First-principles data

## orthorhombic Sc₈BiSbSe₆ [Cmmm]
PET-OMat-S (machine-learned potential) results
formation energy from the elements: -1.35 eV atom⁻¹